GaIn2PAs2 in P3m1, neutral Ga-on-In antisite defect (site 1 of 4), relative to the pure elements, supercell of 48 atoms
functional: HSE06 hybrid DFT
remark: doubtful: it includes the strain energy of another functional's geometry
formation energy E_f: -0.2 eV

ordered RhIn0.2Al0.8 in P4/mmm
functional: PET-OMat-S (machine-learned potential)
atomic volume: 14 Å^3/atom

IrAsTe (0 0 1) surface in P213, 15.4 Å thick film
functional: HSE06 hybrid DFT
theoretical band gap E_g: 0.9 eV

Sc2CF2 in R-3m, 2D slab, layer number N = 1
functional: HSE06+D3
theoretical band gap E_g: 1.9 eV

LaCu4Al in Cmmm
functional: DFT (PBEsol)
electronic DOS in a window of about ±0.4 eV centered on the Fermi energy: 0.538 states/eV per atom

Au3Ag4 in C2/m
functional: r²SCAN+rVV10
atomic volume: 17 Å^3/atom

CuMoTi2 (1 1 0) surface in Fm-3m, 6.5 Å thick film
functional: HSEsol
theoretical band gap E_g: 0.0 eV

ordered Cd0.5Hg0.5Te (11-20) surface in P3m1, 11.5 Å thick film
functional: HSE03
remark: doubtful: it includes the strain energy of another functional's geometry
γ_surf: 0.2 J/m2

ordered Hg0.25Zn0.75Te in Pmm2
functional: HSE06 hybrid DFT
theoretical largest energy gap near the Fermi level: 1.466 eV
theoretical energy separation between the highest filled and lowest empty states: 1.466 eV

ZnMgC2N4 in I212121
functional: HSE06 hybrid DFT
remark: doubtful
m_h* (harmonic average over directions): 2.082 m_e

Ni3Pt3Ge2Si4 in Pmm2, Al substitutional on Si (site 3 of 4), sublattice concentration 1/16
functional: DFT (PBEsol)
energy of substitution: -0.5 eV

Ta4NbAu in Amm2
functional: optB88-vdW
electronic DOS in a window of about ±0.4 eV centered on the Fermi energy: 0.889 states/eV per atom

Hf3S4SeTe in Cm, Sb substituting for Se, 1 in 4
functional: r²SCAN+D3(BJ)
cell length a: 19.25 Å
unit-cell edge length b: 3.680 Å
lattice parameter c: 6.283 Å
mean dopant–neighbour distance over the 3 closest atoms: 2.894 Å
relative change in mean atomic volume: 0.451 %

SrHfO3 (strontium hafnate) in Cmcm, Ca substitutional on Sr (4-fold site), sublattice concentration 1/8
functional: optB88-vdW
remark: doubtful: it includes the strain energy of another functional's geometry
energy of substitution: 0.2 eV

InY8Se4 in I4/m
functional: r2SCAN meta-GGA
atomic volume: 28 Å^3/atom

ZnGeN2 (zinc germanium nitride) in R3m, (11-20) surface plane, 6.4 Å thick film
functional: DFT-LDA
CBM depth below vacuum: 5.1 eV